Formula, Symmetry, Case, Functional, Result
hexagonal Y5Ir19P12, "P-62m, #189", 193Ir Mössbauer spectroscopy, r2SCAN, mean isomer shift δ with respect to metallic iridium -0.82 mm/s
C14H12F12I2N2, P-1, -, r²SCAN+rVV10, mean atoms-in-molecules (AIM) basin volume for C 6.9 Å³; mean atoms-in-molecules (AIM) basin volume for H 6.7 Å³; mean atoms-in-molecules (AIM) basin volume for N 22.2 Å³; mean atoms-in-molecules (AIM) basin volume for I 42.9 Å³; mean atoms-in-molecules (AIM) basin volume for F 14.2 Å³
tetragonal HfNbRu2, "P4/mmm, #123", -, r2SCAN, site-projected magnetic moment of Ru 0.13 μB
monoclinic MoFeNi, "C2/m, #12", -, r2SCAN, rigidity modulus 67.3 GPa; Young's modulus 183 GPa; Poisson's ratio 0.36; density 9.32 g/cm3; bulk modulus B 218 GPa; universal anisotropy index A^U 2.6